compound	space group	system	functional	remark	result
bixbyite Y₂O₃(111) with a bridging hydroxyl coverage of 3.1 OH/nm²	-	reaction O-Y(MeCp)2* + H2O → O-Y(MeCp)(OH)* + MeCpH (co-reactant's ligand exchange; following O-H* + Y(MeCp)3 → O-Y(MeCp)2* + MeCpH; the grafted Y is bonded to one O and one OH of the surface), 1.94 nm² cell	HSE06-D3(BJ)//r2SCAN+rVV10	not checked against measurements	pre-reaction adsorption energy, negative when bound -1.02 eV; energy of reaction between isolated reactants and isolated products 0.44 eV; overall reaction energy at the best site found, separated reactants to separated products -0.33 eV; reaction energy excluding product desorption (separated reactants to adsorbed products) -0.22 eV; desorption energy of the gas-phase product 0.65 eV
gaseous SnFCl3	-	name: trichlorofluorotin	G0W0@ωB97X-D3(BJ)//ωB97X-D3(BJ)	-	vertical ionization energy from occupied level 1 (counted from the HOMO, degenerate levels as one) 12.7 eV
Ir(111) with fcc-site O at one-quarter-monolayer coverage in a (2×2) arrangement	-	band of the symmetric C-H stretch of CH2 bonded to C and Ir (one mode per cell) at the reacting site after the step Pt(MeCp)Me3 → C9H15Pt* + H* (Pt(MeCp)Me3 dissociates at a C-H bond of the ring's methyl), 1.0 nm² cell	rev-vdW-DF2	not checked against measurements; the product may have lower forms	integrated IR absorption intensity per cell, polarised along the surface normal 0.3 km/mol
pristine copper (111) substrate	-	Cl atom (bonded to 3 Cu of the surface; one of 2 alike) of the adsorbed product of the step MoCl4* → MoCl3* + Cl* (earlier: MoCl5 dissociates at its bond to Cl), coverage 1.14 per nm²	RPBE ΔSCF on r2SCAN+rVV10 geometries	its lab check passed, but had no case like this; the product may have lower forms	Cl 2p3/2 core-level binding energy (CLBE, Fermi-level reference, aligned to one measured peak) 198.35 eV
zinc blende gallium(III) arsenide	F4̄3m	As vacancy adjacent to Zn incorporated on the Ga sublattice, charge +2, atom: As with 1 Zn at 2.38 Å and 3 Ga at 2.43 to 2.46 Å, 2.4 Å from the defect	HSE06 ΔSCF on r2SCAN geometries	such values missed their lab check; one k-point can split like atoms by about 0.3 eV	binding-energy shift of the As 3d photoemission peak from its position in the defect-free material 0.19 eV
fluorinated β-Ga2O3(010), with 11.6 F per nm²	-	ligand transfer F* + B(OCH3)3 → OCH3* + BF(OCH3)2, which hands OCH3 to a top Ga atom (originally bonded to 3 F and 2 O), 1.37 nm² cell	r2SCAN+rVV10	the saddle may be that of another motion; the surface is metastable, as it has a lower form	ZPE correction to the activation energy from the adsorbed state 0.02 eV; zero-point correction to the apparent activation barrier, measured from the separated reactants 0.02 eV
periclase (magnesia)	-	Sc incorporated on the Mg sublattice adjacent to N incorporated on the O sublattice, in its lowest form at each charge	r2SCAN meta-GGA	the supercell may bias an open shell's anisotropy; not checked against measurements	lowest principal elastic dipole moment at charge +1 and E_F = E_v (positive sign: defect expands the lattice) 4.3 eV; intermediate principal value of the elastic dipole tensor (positive = expansive) for charge state +1, Fermi level at the VBM 8.5 eV; largest principal elastic dipole component, q = +1, Fermi level referenced to and set at the VBM (positive sign for lattice dilation) 10.9 eV
pristine platinum (111) substrate	-	C atom (in C6H18N3Ti; bonded to 3 H and N; one of 6 alike) of the adsorbed product of the step Ti(NMe2)4 → Ti(NMe2)3* + NMe2*, coverage 0.94 per nm²	r2SCAN on r2SCAN+rVV10 geometries	the program warned about the relaxation's electronic state; the product may have lower forms	Bader atomic charge q(C) in the electronic ground state 0.29 e; final-state Bader charge of C, including the core-hole charge -0.79 e; change in adsorbate Bader electron population from the ground state to the core-hole state (overestimates electron transfer) 0.61; initial-state ΔBE(C 1s) range across like atoms (max − min) 0.56 eV